rock-salt lead monoselenide, H_Se, with the pure elements as reservoirs
functional: rev-vdW-DF2 with HSE06 band edges
remark: not checked against measurements
defect formation energy E^f for a mid-gap Fermi level: 2.32 eV
preferred defect charge q with the electron chemical potential at mid-gap: 1 e

shorted capacitor of polar (Pca21) Hf0.5Zr0.5O2 (001) on Ti-ended TiN(111) and under Ir(111), 8 cation planes thick, ordered alloy, rock-salt TiN and fcc Ir strained to fit the film, abrupt single-domain model, polarization counted from cubic fluorite, polarized toward the top interface
functional: RPBE on r2SCAN+rVV10 geometries
remark: the same calculation in HSE06 missed its lab check; the top electrode is strained by up to 6.9%
Φn (P pointing away from the interface): 1.02 eV
electron barrier height for polarization directed toward the interface: 2.67 eV
hole SBH at the interface on the tail side of the polarization vector: 3.18 eV
hole SBH at the interface on the head side of the polarization vector: 1.53 eV

clean RuAl(110), ordered monolayer of the amine C6H7N (R-NH2 → RNH2*, R = phenyl), 3.19 molecules per nm², 2 per cell
functional: r2SCAN+rVV10 on rev-vdW-DF2 geometries
remark: this kind of calculation missed its lab check; r2SCAN+rVV10's magnetism here may be an artefact; such changes were mostly too negative; a ring has leant over, and binds through its carbons
work function change upon coating: -2.01 eV

monoclinic zirconium(IV) oxide (space group P21/c, #14), S_O, charge +1, spin 1/2, on the O site with 3 Zr at a mean 2.09 Å, about C1 symmetry, nucleus: Zr with 6 O at 2.07 to 2.20 Å and 1 S at 2.47 Å, 2.47 Å from the atom with the most spin
functional: DD-PBE0 on HSE06 geometries
remark: this charge is never the stable one; the isotropic part is numerically unsure by about 3 MHz; the isotropic part lacks core polarization
a_iso(⁹¹Zr): 8.46 MHz

W2C (space group P-31m), dissolved Pt, rich limits set by the pure elements or spontaneous vacancies, ignoring other compounds
functional: optB86b-vdW on r2SCAN geometries
remark: the same calculation in r2SCAN missed its lab check
activation energy for W-vacancy-mediated diffusion at equilibrium under W-rich conditions, referenced to the most stable site: 4.24 eV
equilibrium Ea for W-vacancy-assisted diffusion from the ground-state site, C-rich: 4.16 eV

V2AlC (space group P63/mmc), Sb migration by the vacancy mechanism, on Al's site, paired with a vacancy of Al
functional: RPBE on r2SCAN geometries
remark: the same calculation in r2SCAN missed its lab check
extrinsic diffusion activation energy (fixed vacancy concentration): 0.32 eV

extra Ta atom in organosilicate glass (SiCOH) with CH2 as a quarter of its bridges, charge 0, mean over cells' lowest sites
functional: DFT-r2SCAN
remark: this method missed its lab check; the glass is a bond-switching model
d_min(Ta–X), X = any neighbouring atom: 1.81 Å

Cl-terminated Si(100)-(2×1) (one Cl per dimer atom), etch step Cl2(g) → Cl (on a further Si) + Cl (on a further Si and its neighbour Si), with the surface's Si-Si parted (the first reaction of Cl2 near the C-Si dimer bond of (*Si)2(*SiCl)CCl; C in place of the reacting Si atom), 1.18 nm² cell
functional: r2SCAN+rVV10
change in zero-point energy from the adsorbed reactant to the transition state: -0.01 eV
ΔZPE (separated reactants → TS): 0.00 eV
ZPE correction to E_ads (before reaction): 0.01 eV
vibrational zero-point correction to the product energy with respect to the infinitely separated reactants: 0.04 eV

reaction Ru(CH3)Cp(CO)2* → Ru(CH3)Cp(CO)* + CO* on Ru(0001) precovered with 7.5 NH per nm², 1.59 nm² cell
functional: rev-vdW-DF2
remark: the layer has a lower arrangement that the search missed
Ru–C distance in the transition state, breaking bond: 2.54 Å
rigid-slab imaginary frequency at the first-order saddle point, given as a positive number: 148 1/cm
transition-state net Bader charge of the adsorbate: -0.85 e
ΔZPE‡ (forward): -0.01 eV

gas-phase reaction Mo(cyclo[CH2CHCHCHCHCHCH])(CO)2 + Si(NH2)(OSiH3)3 → MoH(NHSi(OSiH3)3)(cyclo[CH2CHCHCHCHCHCH])(CO)2, second reactant: a molecular model of an amino group on oxide; surface modeled: silicon oxynitride
functional: transition-state theory with Eckart tunneling on ωB97M-V//ωB97X-D3(BJ)
remark: not checked against measurements
log10 of the per-collision reaction probability at 100 °C in the high-pressure limit: -9.8
log10 of the per-collision reaction probability at 200 °C in the high-pressure limit: -9.5
log10 of the per-collision reaction probability at 300 °C in the high-pressure limit: -9.2
log10 of the per-collision reaction probability at 400 °C in the high-pressure limit: -9.0

a free-standing (011) film of 8 cation layers cut from monoclinic (P21/c) Hf0.5Zr0.5O2, Hf and Zr in alternate planes, with 3 NH3 taken up on each face per 38 Å² cell
functional: r2SCAN on r2SCAN+rVV10 geometries
remark: not checked against measurements
surface energy σ (mean of both faces, relative to the crystal and free NH3 at 0 K): 0.33 J m-2
ΔE vs. bulk m-phase (P21/c) and free NH3 at 0 K: 95.9 meV per cation
adsorption energy per NH3 relative to the bare film (negative if favorable): -1.047 eV

corundum (aluminum(III) oxide), nearest-neighbor La_Al–V_O pair, net spin 0 μB at charge +2 and 1 μB at charge +1, in a metastable form at charge +2
functional: DD-r2SCAN
(2+/+) defect level above the top of the valence band: 4.88 eV
(2+/+) defect level below the bottom of the conduction band: 5.27 eV

amorphous indium gallium zinc oxide with an atomic ratio of In:Ga:Zn = 2:1:2, O atom (neighbours Zn at 1.90 Å (which has 3 O), Zn at 1.99 Å (4 O), Zn at 2.03 Å (5 O), In at 2.40 Å (5 O); 2.14 Å from the defect) at an O vacancy with one H 3.8 Å away (charge 0; as H on metal; the missing O was bonded to 2 In and 1 Zn; the metals nearest to the vacant site are Zn at 1.6 Å, Ga at 1.8 Å, Zn at 2.2 Å, Zn at 3.1 Å and In at 3.1 Å)
functional: LAK on r2SCAN geometries
remark: not checked against measurements; a learned potential made the glass; this form is never the stable one in HSE06
isotropic ¹⁷O hyperfine constant a_iso: -33.7 MHz
smallest-magnitude ¹⁷O A-tensor principal component: -23.0 MHz
intermediate-magnitude principal value of the ¹⁷O hyperfine tensor: -23.3 MHz
principal ¹⁷O HFCC (largest in magnitude): -54.9 MHz

gas-phase dissociation Co(MeCp)(chd)⁻ → Co(MeCp)⁻ + chd, chd: 1,3-cyclohexadiene
functional: ωB97M-V//ωB97X-D3(BJ)
remark: not checked against measurements; the double hybrid and the other functionals disagree
ΔE_diss(0 K): 1.77 eV

clean GaN(11-20), reaction C3H8(g) → CH(CH3)2* + H* (dissociative adsorption; CH(CH3)2 goes to the Ga atom and H to the N atom) at two bonded surface atoms (bare Ga and bare N), 1.14 nm² cell
functional: r2SCAN+rVV10
remark: charges from the smooth valence density
summed Bader charge of the atoms from the gas phase at the TS: -0.01 e
Σq_Bader over the gas-derived atoms, products adsorbed: 0.05 e

BN (space group F-43m), O on N's site next to a vacancy of N, charge +1, spin 1/2, about Cs symmetry, nucleus: B with 3 N at 1.54 to 1.61 Å and 1 B at 1.93 Å, 1.93 Å from the atom with the most spin
functional: PBEsol on HSE06 geometries
remark: this charge is never the stable one
isotropic ¹¹B hyperfine coupling constant: 83.5 MHz
¹¹B anisotropic hyperfine constant b (A∥ = a + 2b): 14.0 MHz
boron-11 quadrupole coupling constant (QCC): 0.69 MHz
Voronoi spin population of the atom: 0.164 electrons

a-GaZnO (Ga:Zn = 1:1), H atom (of a hydroxyl; nearest O at 0.970 and 2.42 Å; its O has Ga at 1.88 Å (which has 5 O), Zn at 2.12 Å (4 O)) at interstitial H (charge +1; as a hydroxyl; nearest metals Ga at 2.4 Å, Zn at 2.7 Å, Ga at 2.8 Å, Zn at 2.8 Å and Ga at 3.4 Å)
functional: HSE06 on r2SCAN geometries
remark: such values missed their lab check, which had only other elements; a learned potential made the glass
nuclear quadrupole coupling constant C_Q of ²H: 0.288 MHz
quadrupolar asymmetry parameter ηQ: 0.06

transition state of the gas-phase protolysis Ta((CH3)3CN)(N(CH3)2)3 + (CH3)2NNH2 → Ta(CH3N(CH3)NH)((CH3)3CN)(N(CH3)2)2 + HN(CH3)2, singlet path
functional: ωB97X-D3(BJ)
magnitude of the imaginary vibrational frequency: 1252 1/cm
net Hirshfeld charge on the first reactant moiety: -0.10 e

Hf0.5Zr0.5O2 with the tetragonal P42/nmc structure, clamped to the polar phase's (011) plane at -1% biaxial strain, in its own lowest orientation, one quasi-random Hf16Zr16O64 cell
functional: HSE06 on r2SCAN+rVV10 geometries
remark: not checked against measurements
energy of the highest filled state with respect to the polar Pca2_1 film's, with the anions as the alignment reference: -0.16 eV
conduction band edge relative to that of the polar Pca21 film, with levels aligned at the anions: 0.04 eV

near-interface V_O–F defect in the m-HfO2(001)/a-SiO2 stack, 6.2 Å into the amorphous SiO2 from interface 1
functional: DFT-HSE06
remark: one site in one model; not checked against measurements
energy released on binding a free F atom, with the defect in charge state +1 both before and after: 6.78 eV
energy released on binding a free F atom, with the defect in charge state 0 both before and after: 3.32 eV
binding energy (positive if bound) relative to a free F atom (Fermi level at the CBM of monoclinic HfO2): 4.72 eV

bilayer of GaSe-type GaInSe2 (Se-Ga-In-Se from the bottom) on GaSe-type GaInSe2 (Se-In-Ga-Se from the bottom) in AbbA AbbA stacking, sites lettered from the bottom, anions in capitals
functional: DFT (LDA)
remark: not checked against measurements
E_rel (reference: AbbA BccB stacking): 73.82 meV per unit cell
perpendicular distance between facing atomic planes of neighbouring layers: 3.829 Å

gaseous ScCl2(NHtBu), name: (tert-butylamido)dichloroscandium
functional: ωB97M-V//ωB97X-D3(BJ)
cation relaxation energy (E_rearranged − E_neutral geometry): -0.84 eV
anion energy change on optimisation from the neutral molecule's geometry: -0.24 eV

silicon(IV) oxide (space group P42/mnm, #136), rutile-type structure, in tension along [100], other stresses relaxed
functional: DFT-PBEsol
tensile Cauchy stress σ at a strain of 1%: 3.05 GPa
tensile Cauchy stress σ at a strain of 2.5%: 7.57 GPa
tensile Cauchy stress σ at a strain of 5%: 14.7 GPa
tensile Cauchy stress σ at a strain of 7.5%: 21.0 GPa
tensile Cauchy stress σ at a strain of 10%: 26.4 GPa

interstitial H near the interface of Al2SiO5 on GaN(0001), 2.8 Å into the amorphous Al2SiO5 from interface 2, the N face, (000-1), of GaN against Al2SiO5, bonded to 1 O at charge +1, bonded to 1 Al at charge -1, Fermi level at the VBM of GaN, against H2 molecules
functional: DFT-HSE06
remark: one site in one model; its depth differs with its charge; not checked against measurements
E_form(q = +1): -3.26 eV

4H-carborundum, nearest-neighbor B_C–Mg_Si pair, on the hexagonal site of C and the hexagonal site of Si, net spin 0 μB at charge +3 and 1 μB at charge +2, in a metastable form at charge +2
functional: DFT-r2SCAN
remark: it has rearranged away from the named sites; the same atoms are lower as another defect; one charge is never the lowest (negative U); one charge would lose its carrier to a band
configuration-coordinate difference ΔQ between the q = +3 and q = +2 equilibrium geometries: 7.41 amu^½ Å
maximum atomic displacement between charge states +3 and +2: 1.26 Å

Ir(111) with no preadsorbed species, band of the C-C stretch of CH bonded to two C and Pt (mixed with the bend of CH bonded to two C and Pt; bend of CH bonded to two C, Ir and Pt; the highest in wavenumber of 3 such; one mode per cell) at the reacting site after the step Pt(MeCp)Me3 → C9H15Pt* + H* (Pt(MeCp)Me3 dissociates at a C-H bond of the ring's methyl), 1.0 nm² cell
functional: rev-vdW-DF2
remark: not checked against measurements; the product may have lower forms
integrated IR absorption intensity per cell, polarised along the surface normal: 0.4 km/mol

Pt(CH3)2(CO)2(ads) → Pt(CH2)(CH3)(CO)2(ads) + H(ads) on the Pt(111) surface
functional: harmonic transition-state theory on r2SCAN+rVV10//rev-vdW-DF2
remark: the same calculation in rev-vdW-DF2 missed its lab check on barriers; a bond is so stretched that an adsorbate may be little more than its pieces; a ligand is bound by another atom than usual
common logarithm of the rate constant of the back reaction in s⁻¹ per site, at 300 °C and unit coverages: 2.0

interstitial Cl in amorphous In-Zn-O with an In/Zn atomic ratio of 2/1, mean over sites
functional: HSE06 + transition-state theory with r2SCAN prefactors
remark: a learned potential made the glass; not checked against measurements; a lower hop is often missed; one hop doesn't show how mobile it is
log10 Γ for the lowest-barrier hop of Cl to another site, Γ in s⁻¹, q = -1, 100 °C: -5.9
log10 Γ for the lowest-barrier hop of Cl to another site, Γ in s⁻¹, q = -1, 250 °C: -0.5
log10 Γ for the lowest-barrier hop of Cl to another site, Γ in s⁻¹, q = -1, 400 °C: 2.4

Si0.5Ge0.5(100) 2×1 with a single H bonded to each dimer atom, etch step (*Si)2(*SiH)GeF + HF(g) → (*Si)2GeF2 + *SiH2 (HF breaking the Ge-Si dimer bond), at a site where one Ge atom starts bonded to F at 1.76, Si at 2.40, Si at 2.41, Si at 2.45 Å, 1.22 nm² cell
functional: r2SCAN+rVV10
remark: this method missed its lab check on barriers; one random arrangement of the alloy
barrier height measured from the adsorbed state: 1.64 eV

bare (111)-oriented silver surface, ordered monolayer of the carboxylic acid C13H10O2 (R-COOH → RCOO* + ½ H2, R = biphenyl-4-yl), 3.97 molecules per nm², 2 per cell
functional: rev-vdW-DF2
remark: not checked against measurements
reaction energy per molecule relative to the uncoated surface and gas-phase molecules (negative = favorable): -0.88 eV
area-normalized reaction energy with respect to the uncoated substrate and the vapor (negative values favorable): -3.5 eV/nm²
WF of the uncoated surface: 4.78 eV

lone Hf adatom at a square-microfaceted A step on Cu(111)
functional: r2SCAN+rVV10
remark: the adatom is metastable, as it's lower once it enters or rearranges the surface
adsorption energy difference between the foot of the step and the terrace (step minus terrace, negative if the step is favored): -1.156 eV

the reaction SiCl3I* → SiCl2I* + Cl* on Si-terminated Mo5Si3(110)
functional: rev-vdW-DF2
remark: DFT didn't follow the whole path
Si–Cl distance in the transition state, breaking bond: 2.09 Å
rigid-slab imaginary frequency at the first-order saddle point, given as a positive number: 48 1/cm
transition-state net Bader charge of the adsorbate: -0.29 e
ΔZPE‡ (forward): -0.02 eV